Within r2SCAN+rVV10, triclinic NaAu(CN3S2)2·3H2O (space group P-1) is found to have a principal EFG component Vzz at the Na site of -0.39 ×10²¹ V/m², a principal EFG component Vzz at the Au site of -51.9 ×10²¹ V/m² and an EFG asymmetry (Au) of 0.25. Ba3SnO(110) (Pm-3m) on SiO2(10-10) (P3_221) was studied in r2SCAN+rVV10 with HSE06 band edges (remark: this method failed a lab check: a barrier's change between two metals on one substrate), where its Schottky barrier to the conduction band equals 2.51 eV and its Schottky barrier to the valence band equals 5.35 eV. tetragonal Hf3FeRu4 (space group P4/mmm) was studied in r2SCAN + spin-orbit coupling, where its Fe orbital moment for magnetization along the c axis equals 0.065 μB and its local orbital moment on Fe for spin quantisation along the a axis equals 0.075 μB. CsVO3 (space group Pbcm) (at 300 K) was studied in r²SCAN, where its percentage of the inverse lifetime of heat-carrying phonons due to four-phonon collisions equals 12 and its off-diagonal contribution to lattice thermal conductivity in percent equals 13. tetragonal YCoAs2 (space group P4/nmm) was studied in r2SCAN + spin-orbit coupling, where its Co orbital moment for magnetization along the c axis equals 0.027 μB. Within r2SCAN + spin-orbit coupling, n-type conduction in hexagonal Ba3ScTe5 (space group P6_3/mcm) (remark: The undoped crystal's own electrons and holes change the coefficient by 10 μV/K or more up to 10²¹ per cm³ at 300 K, up to 10²¹ at 600 K and up to 10²¹ at 900 K, and the second set's often at heavier doping and lower temperature too. Those values, of which some even have their sign reversed, hang on the overlap, and on giving electrons and holes the same relaxation time. r2SCAN can close a real gap. HSE06 gives these bands no gap) is found to have a maximum PF/τ at 600 K of 0.0044 ×10¹⁰ W/(m K² s). orthorhombic La2Au3Si (space group Fmmm) was studied in r²SCAN, where its principal EFG component Vzz at the Si site equals -0.59 ×10²¹ V/m² and its EFG asymmetry (Si) equals 0.59. Within r2SCAN+rVV10 with HSE06 band edges, a Cl_{S} center in trigonal RhSF (space group P3m1) (in the growth that favours it most) is found to have an E_f(q = +1, EF = E_VBM) of -0.06 eV. monoclinic GeNTe (space group C2/m) was studied in r2SCAN+rVV10 shifted to the HSE06 gap, where its direct absorption coefficient at 589 nm equals 92 per μm. monoclinic K2HoBiS4 (space group P2/m) was studied in HSE (remark: 4f levels left out), where its calculated SOC-corrected band gap equals 2.31 eV and its calculated SOC-corrected minimum direct gap equals 2.41 eV. Within r²SCAN, the 193Ir Mössbauer spectrum of SrIr4In8 (space group I4/mmm) is found to have a quadrupole splitting ΔEQ of Ir of -1.69 mm/s, a principal EFG component Vzz at the Ir site of -10.9 ×10²¹ V/m² and an EFG asymmetry (Ir) of 0.07. A Ge_{i} center in trirutile-type Li2GeF6 (in the growth that favours it most) was studied in r2SCAN with HSE06 band edges (remark: further charges may be stable), where its E_f(q = +1, EF = E_VBM) equals -0.50 eV. A N_{i} center in monoclinic Ga7BN8 (space group Cm) was studied in r2SCAN with HSE06 band edges (remark: further charges may be stable), where its transition level ε(+3/+2) measured from the VBM equals 0.32 eV. Within r²SCAN, tetragonal Zr2VAg (space group P4/mmm) is found to have a Curie–Weiss θ of 140 K. demicheleite-(Br) (BiSBr) (space group Pnma) was studied in r2SCAN+rVV10 and r2SCAN, where its hole polaron effective mass equals 1.7 m_0. Within HSE, a nearest-neighbor H_{i}–O_{i} pair in monoclinic HfO2 (space group P2_1/c) is found to have a metastable transition level ε(0/−1) measured from the VBM of 1.61 eV, a metastable transition level ε(0/−1) measured down from the CBM of 4.11 eV, a metastable transition level ε(−2/−3) measured from the VBM of 3.44 eV and a metastable transition level ε(−2/−3) measured down from the CBM of 2.28 eV. Within r2SCAN+rVV10, RbHgRuBr6 (space group P312) is found to have an EFG asymmetry (Rb) of 0.00, a principal EFG component Vzz at the Hg site of 7.07 ×10²¹ V/m² and an EFG asymmetry (Hg) of 0.01. Within r²SCAN, CrCo2Pt9 (space group P4/mmm) is found to have a per-atom electron population of the occupied Cr(3d) states of 4.9, a mean energy of the filled chromium 3d states measured from the Fermi level of -2.05 eV, a per-atom electron population of the occupied Co(3d) states of 7.5, a mean energy of the filled cobalt 3d states measured from the Fermi level of -2.78 eV, a per-atom electron population of the occupied Pt(5d) states of 8.9 and a mean energy of the filled platinum 5d states measured from the Fermi level of -3.64 eV. Au-197 Mossbauer data on orthorhombic PtCu4Au (space group Pmmm) was studied in r²SCAN, where its quadrupole splitting ΔEQ of Au equals -0.99 mm/s, its principal EFG component Vzz at the Au site equals -8.21 ×10²¹ V/m² and its EFG asymmetry (Au) equals 0.93. Within r2SCAN+rVV10, monoclinic Ba3O2Cl (space group C2/m) is found to have a cell volume per atom of 31.8 Å3/atom. monoclinic Ba2IrGe (space group Cm) was studied in r2SCAN+rVV10, where its E_f equals -0.50 eV atom⁻¹. Au-197 Mossbauer data on orthorhombic Ba3Au2Zn3 (space group Cmcm) was studied in r²SCAN, where its quadrupole splitting ΔEQ of Au equals 2.85 mm/s, its principal EFG component Vzz at the Au site equals 26.9 ×10²¹ V/m² and its EFG asymmetry (Au) equals 0.03. Within r2SCAN with HSE06 band edges, Na on Hf's site in NaHf2(AsO4)3 (space group R-3c) (in the growth that favours it most) is found to have a defect formation energy at mid-gap of 2.94 eV. Within r²SCAN, hexagonal Ti2Mn3Ge (space group P6_3/mmc) is found to have an average spin moment per Mn atom including induced moments of 2.24 μB. Within r2SCAN + spin-orbit coupling, hexagonal AgAuAl2O4 (space group P-6m2) (remark: The undoped crystal's own electrons and holes change the coefficient by 10 μV/K or more up to 10¹⁸ per cm³ at 600 K and up to 10¹⁹ at 900 K, and the second set's often at heavier doping and lower temperature too. Those values hang on the gap, and on giving electrons and holes the same relaxation time. r2SCAN usually makes a gap too narrow. HSE06 gives these bands a gap of 1.36 eV) is found to have a Seebeck coefficient Sa of the undoped material at 300 K of 700 μV K⁻¹ and a Seebeck coefficient Sc of the undoped material at 300 K of -1126 μV K⁻¹. Within r2SCAN+rVV10, orthorhombic RbHgPuSe3 (space group Cmcm) is found to have a modulus of the mercury nuclear quadrupole coupling e²Qq/h of 183 MHz and a highest Hg NQR frequency of 93.0 MHz. Within r2SCAN with HSE06 band edges, an O_{i} center in beta-MgMoO4 (in the growth that favours it most) (remark: further charges may be stable) is found to have an E_f(q = +2, EF = E_VBM) of 0.57 eV and an E_f(q = +1, EF = E_VBM) of 0.89 eV. monoclinic AuTe2Br (space group Cm) was studied in r2SCAN+rVV10, where its principal EFG component Vzz at the Au site equals 27.0 ×10²¹ V/m², its EFG asymmetry (Au) equals 0.24, its modulus of the gold nuclear quadrupole coupling e²Qq/h equals 356 MHz and its highest Au NQR frequency equals 180 MHz. Within r²SCAN, tetragonal Mg3TiPt4 (space group P4/mmm) is found to have a spectral width of the hyperbolic regime of 0.00 eV. tetragonal Sr2IrPt3As4 (space group P-4m2) was studied in r²SCAN, where its principal EFG component Vzz at the Ir site equals -8.07 ×10²¹ V/m² and its EFG asymmetry (Ir) equals 0.00. Within r2SCAN + spin-orbit coupling, n-type conduction in trigonal MgSb4Te7 (space group P-3m1) (remark: The undoped crystal's own electrons and holes change the coefficient by 10 μV/K or more up to 10¹⁸ per cm³ at 300 K, up to 10¹⁹ at 600 K and up to 10¹⁹ at 900 K, and the second set's often at heavier doping and lower temperature too. Those values hang on the gap, and on giving electrons and holes the same relaxation time. r2SCAN can close a real gap. HSE06 gives these bands a gap of 0.12 eV) is found to have a Seebeck coefficient S at T = 900 K and doping concentration 1e+18 cm⁻³ of -12 μV K⁻¹ and a Seebeck coefficient S at T = 900 K and doping concentration 1e+19 cm⁻³ of -51 μV K⁻¹. Au-197 Mossbauer data on monoclinic AuRhF5 (space group C2/c) was studied in r²SCAN, where its quadrupole splitting ΔEQ of Au equals -1.53 mm/s, its principal EFG component Vzz at the Au site equals -13.7 ×10²¹ V/m² and its EFG asymmetry (Au) equals 0.54.